[HSE06] Pd1 S4 U2 [Fdd2]: computed widest gap near the Fermi level = 0.796 eV, computed gap between filled and empty levels = 0.796 eV, largest spin moment on one atom = 1.860 μB